Simulation summary

[WC] Li2MnCl4 in I-42m (remark: doubtful): directionally averaged hole effective mass (harmonic mean) = 2.642 m0
[PBEsol] Cs3Cl2Br in P-6m2, [0001] axis strained uniaxially by +1.6% (remark: doubtful): directionally averaged hole effective mass (harmonic mean) = 3.755 m0
[SCAN] CdMnS2 in Cm, biaxially strained by +1% in the (100) plane (remark: doubtful): directionally averaged hole effective mass (harmonic mean) = 0.646 m0
[PBEsol] ordered Mg0.25Cd0.25Zn0.5S in R3m, biaxially strained by -1.5% in the (0001) plane: directionally averaged hole effective mass (harmonic mean) = 0.513 m0, E_strain = 3.849 meV/atom, mean in-plane normal stress in the tension-positive convention = -1.801 GPa